2H-molybdenum disulphide (P63/mmc, hexagonal), O_S–Se_S, 2H polytype, experimental lattice, charge 0, C1 symmetry by r2SCAN => ⟨d(O–Mo)⟩ over 3 Mo neighbors of the defect O 2.062 Å, total spin moment m_spin 0 μB